DFT results

hydroxylated (001) surface of monoclinic HfO2 with 7.6 bridging OH groups per nm², Cl atom (in Cl4Ta; bonded to Ta, and to Hf of the surface) of the adsorbed product of the step O-H* + TaCl5 → O-TaCl4* + HCl, coverage = 0.95/nm2 | PBEsol ΔSCF on r2SCAN+rVV10 geometries (remark: its lab check passed, but had no case like this; the product may have lower forms) | core-level Cl 2p3/2 binding energy (from the vacuum level of the adsorbate-free surface, calibrated to one measured line) 203.88 eV
Si(100)-(2×1):Cl with Cl–Si–Si–Cl dimers, surface Cl atom (bonded to Hf of the adsorbate; 2.4 Å above the adsorbate-free surface's top heavy atom) beside reacted Hf(OMe)4 (turned into C4H12Cl2HfO4 (with Cl2 from the slab, on Si)), coverage = 0.85/nm2 | PBEsol ΔSCF on r2SCAN+rVV10 geometries (remark: its lab check passed, but had no case like this; other products may be lower) | core-level Cl 2p3/2 binding energy (from the vacuum level of the adsorbate-free surface, calibrated to one measured line) 203.79 eV
clean Co(0001) surface, Cl atom (in C3H7ClSi; bonded to Si, and to Co of the surface) of reacted Si(nPr)Cl3 (split into C3H7ClSi (on Co) and 2 × Cl (on Co)), coverage = 1.19/nm2 | PBEsol ΔSCF on r2SCAN+rVV10 geometries (remark: its lab check passed, but had no case like this; other products may be lower) | core-level Cl 2p3/2 binding energy (from the Fermi level, calibrated to one measured line) 198.79 eV
Ru(0001)-(2×2) with 0.25 ML of O in hcp sites, Cl atom (bonded to Ti, and to Ru of the surface; one of 2 alike) of intact adsorbed TiCl4, coverage = 0.99/nm2 | r2SCAN ΔSCF on r2SCAN+rVV10 geometries (remark: its lab check passed, but had no case like this; partly dissociated, with a bond stretched by over 18%; at best metastable, as a reacted form is lower; a bond of the surface opens) | core-level Cl 2p3/2 binding energy (from the Fermi level, calibrated to one measured line) 198.22 eV
bare β-Si3N4(0001), Cl atom (bonded to Si, and to Si of the surface; Cl-Si 2.20 Å, Cl-surface Si 2.26 Å; one of 2 alike) of intact adsorbed SiCl4, coverage 0.67 per nm² | PBEsol ΔSCF on r2SCAN+rVV10 geometries (remark: its lab check passed, but had no case like this; the surface is metastable, as it has a lower form; at best metastable, as a reacted form is lower) | core-level Cl 2p3/2 binding energy (from the vacuum level of the adsorbate-free surface, calibrated to one measured line) 206.55 eV
α-cristobalite SiO2(101) slab with single (Q3) silanols at a coverage of 4.9 nm⁻², Cl atom (in Cl2HSi; bonded to Si; one of 2 alike) of the adsorbed product of the step O-H* + SiHCl3 → O-SiHCl2* + HCl, coverage = 0.61/nm2 | r2SCAN ΔSCF on r2SCAN+rVV10 geometries (remark: its lab check passed, but had no case like this; the product may have lower forms) | core-level Cl 2p3/2 binding energy (from the vacuum level of the adsorbate-free surface, calibrated to one measured line) 206.47 eV
clean NiAl(110), Cl atom (bonded to Si; one of 2 alike) of intact adsorbed SiCl2, coverage = 1.08/nm2 | PBEsol ΔSCF on r2SCAN+rVV10 geometries (remark: its lab check passed, but had no case like this) | core-level Cl 2p3/2 binding energy (from the Fermi level, calibrated to one measured line) 198.95 eV
bare CoSi2(111), ending in a Si-Co-Si trilayer, Cl atom (bonded to Si and Co of the surface; one of 2 alike) of reacted SOCl2 (split into OS (on Co and Si) and 2 × Cl (on Co and Si)), coverage 0.91 per nm² | r2SCAN ΔSCF on r2SCAN+rVV10 geometries (remark: its lab check passed, but had no case like this; other products may be lower) | core-level Cl 2p3/2 binding energy (from the Fermi level, calibrated to one measured line) 198.75 eV